compound  symmetry  functional  long-wavelength limit of the optical refractive index n_∞  electronic part of the relative permittivity (ε_el)  refractive index at a wavelength of 589 nm  double refraction at long wavelengths  birefringence at a wavelength of 589 nm  absorption threshold for vertical transitions at α = 1 μm⁻¹ [eV]
RhPTe  Pbca  r2SCAN shifted to the HSE06 gap  4.26  18.1  5.34  0.031  0.103  1.50
Rb2U3IrO12  R-3m  r2SCAN shifted to the HSE06 gap  2.25  5.07  2.45  0.204  0.304  1.53